Computed values

When the a-GaNdO₃/InGaAs₂ interface is calculated with r²SCAN (remark: a learned potential made the glass; this method failed its lab check), the insulator density is 6.000 g/cm³ and the insulator's optical permittivity is 3.758.